1. BiTa2Li3O9 [P-3m1]: SCAN+rVV10 mean atomic volume 12.6 Å³ per atom
2. In2Te [P-3m1]: r2SCAN-L mean atomic volume 32.1 Å³ per atom
3. CdGe2O5 [C2/c]: DFT-r2SCAN mean atomic volume 11.3 Å³ per atom
4. BeRbAs [P-6m2]: DFT-PBEsol mean atomic volume 23.9 Å³ per atom
5. Al3InNSb3 [R3m]: DFT-PBEsol mean atomic volume 24.2 Å³ per atom
6. SrFeF6 [R-3]: AM05 (remark: doubtful) mean atomic volume 14.2 Å³ per atom
7. potassium diiodoaurate [P6_3/mmc]: DFT-r2SCAN mean atomic volume 54.8 Å³ per atom
8. Nb2CuS5O [P1], +1.5% uniaxial strain along [010]: HSE12s mean atomic volume 21.6 Å³ per atom